compound  symmetry  theory  remark  alloy formation enthalpy from the Pm parent compounds Ga$_{3}$AlP$_{3}$As and Ga$_{3}$AlN$_{3}$As [meV atom⁻¹]
monoclinic Ga$_{3}$AlP$_{2}$NAs  Pm  HSE06  doubtful: it includes the strain energy of another functional's geometry  113.0